DFT results

cubic germanium (space group #227) (under (111)[11-2] shear, all other stress components relaxed) was studied in r²SCAN (remark: this method missed its lab check), where its ideal shear strength (ISS) taken as the first peak in true stress equals 6.26 GPa and its normalized ideal shear strength τ_max/G equals 0.135. cubic hafnium(III) nitride (space group #225) (under (001)[110] shear, all other stress components relaxed) was studied in RPBE (remark: the same calculation in r2SCAN missed its lab check), where its ideal shear strength (ISS) taken as the first peak in true stress equals 26.7 GPa. BaTiO3 (space group P4mm) (tetragonal perovskite structure, in shear on (001) along [010], other stresses relaxed) was studied in PBEsol (remark: the same calculation in r2SCAN missed its lab check; in r2SCAN the structure is unstable, or nearly so, even before it's strained; earlier instabilities weren't tested), where its ideal shear strength (ISS) taken as the first peak in true stress equals 10.4 GPa. Within r²SCAN, cubic copper (space group #225) (under (001)[100] shear, all other stress components relaxed) (remark: this method missed its lab check) is found to have an ideal shear strength (ISS) taken as the first peak in true stress of 7.04 GPa and a normalized ideal shear strength τ_max/G of 0.077.